According to HSE06, ordered cubic perovskite PIN has a theoretical band gap of 3.7 eV.